Calculated properties

| Formula | Space group | Case | Method | Remark | Result |
|---|---|---|---|---|---|
| La4Si2Sb | I-42d | Ni substituting for Si, 1 in 8 | GGA-PBEsol | - | average DOS within approximately ±0.4 eV of the Fermi level 0.728 states/eV per atom |
| Mo₂GaC MAX phase | - | (101̄0)-oriented surface, film thickness 10.5 Å | HSE | - | average DOS within approximately ±0.2 eV of the Fermi level 0.553 states/eV per atom |
| calcium magnesium nitride Ca₆Mg₂N | Fm3̄m | V_{Ca}⁰, 36-atom host supercell | DFT-LDA | - | average DOS within approximately ±0.4 eV of the Fermi level 0.828 states/eV per atom |
| AgRa2ReO6 | Fm-3m | - | OFR2 | - | V/N 15.3 A^3/atom |
| ScSeS | P1̄ | V_{S}⁰, relative to the pure elements, supercell of 36 atoms | r²SCAN | - | formation energy E_f 2.61 eV |
| Rh-Pt compound RhPt₃ | I4/mmm | (100)-oriented surface, film thickness 7.8 Å | WC | - | average DOS within approximately ±0.2 eV of the Fermi level 1.738 states/eV per atom |
| SrGeV₂O₈ | C2/m | - | HSE | - | calculated band gap 4.68 eV |
| Y-Pd-Al compound Y₃Pd₂Al | P4/mmm | (110)-oriented surface, film thickness 7.3 Å | SevenNet-l3i5 (machine-learned potential) | - | surface energy σ 0.73 J/m^2 |
| W-Fe-Al compound WFe₂Al | P4/mmm | (110)-oriented surface, film thickness 16.1 Å | HSE | - | workfunction 4.88 eV |
| Sr-Ag-Ga compound Sr₂Ag₂Ga | C2/c | (100)-oriented surface, film thickness 10.0 Å | GGA-PBEsol | - | average DOS within approximately ±0.2 eV of the Fermi level 0.641 states/eV per atom |
| Ag-Zn-In compound Ag₃Zn₃In | P6₃/m | V_{Ag}⁰, relative to the pure elements, supercell of 28 atoms | MACE-MPA-0 (machine-learned potential) | - | formation energy E_f 0.37 eV |
| B₄P₂AsSb | Cm | S_{As}, substituted fraction x = 1/4 | r²SCAN | - | cell parameter a 11.17 Å; cell parameter along the b axis 3.346 Å; length of lattice vector c 5.922 Å; ⟨d_NN⟩ (dopant site, 4-fold coordination) 2.145 Å; atomic volume change ΔΩ/Ω_0 -0.165 % |
| Y-Cu-In-Ga compound Y₂Cu₃InGa₄ | C222 | Zn_{Ga} (site 1 of 3), substituted fraction x = 1/12 | r²SCAN | - | substitutional energy 0.49 eV |
| ruthenium rhodium aluminum silicide RuRhAlSi | F4̄3m | - | AM05 | - | average DOS within approximately ±0.4 eV of the Fermi level 0.346 states/eV per atom |
| ecandrewsite (zinc metatitanate) | - | (101̄1)-oriented surface, film thickness 4.2 Å | r²SCAN | - | electron affinity χ 3.17 eV |
| yttrium iridium platinum silicide YIrPtSi₂ | P4/nmm | - | r²SCAN | - | E_f -1.20 eV per atom |
| magnesium cadmium zinc oxide Mg₂CdZn₄O₇ | R3m | V_{Zn}⁰ (site 1 of 4), 42-atom host supercell | vdW-DF-cx | doubtful: the moment doesn't fit the electron count, so bands are partly filled on this k-mesh | total spin moment m_s of the cell 1.762 Bohr magnetons; highest spin moment of any atom 0.331 Bohr magnetons |
| In4GaAl3Sb8 | Fmm2 | neutral In-on-Al antisite (site 1 of 2), 32-atom cell, from the pure elements | TM | doubtful: it includes the strain energy of another functional's geometry | formation energy E_f -0.03 eV |
| Ti-Mo-Au compound Ti₂MoAu | P4/mmm | - | r²SCAN+rVV10 | - | average DOS within approximately ±0.4 eV of the Fermi level 0.800 states/eV per atom |
| MgMnBi2S4Br2 | C2/m | (110) surface, 11.1 Å film | TASK | not the ground state | magnetic moment 0.50 μB/atom |
| In3Ga2P4Sb | P1 | neutral Ga-on-In antisite (site 1 of 3), 40-atom cell, from the pure elements | r²SCAN | - | formation energy E_f -0.12 eV |
| YAgOSe | R3̄m | - | r²SCAN | - | harmonic average of the effective mass of holes over crystal directions 0.958 m_0 |
| ordered PbS₀.₇₅Se₀.₂₅ | Fmm2 | S_{Pb}⁰ (next to 5 S and 1 Se), 32-atom host supercell | r²SCAN | doubtful: the moment doesn't fit the electron count, so bands are partly filled on this k-mesh | total spin moment m_s of the cell 1.871 Bohr magnetons; highest spin moment of any atom 0.544 Bohr magnetons |
| Ag₂Bi₂O₂SSe | P4mm | Te_{S}, substituted fraction x = 1/4 | r²SCAN+D3(BJ) | - | cell parameter a 3.967 Å; length of lattice vector c 9.426 Å; ⟨d_NN⟩ (dopant site, 4-fold coordination) 2.812 Å; atomic volume change ΔΩ/Ω_0 2.440 % |